DFT results

PbSc3C (Pm-3m) by r²SCAN => Raman efficiency dS/dΩ of the most intense line 0 ×10⁻⁹ per cm per sr, total Raman scattering efficiency 0 ×10⁻⁹ per cm per sr
PdSe2O5 (C2/c), at 600 K by r2SCAN+rVV10 => a-axis lattice thermal conductivity 1.5 W/(m K), phonon thermal conductivity along b 1.8 W/(m K), lattice thermal conductivity along [001] 2.6 W/(m K)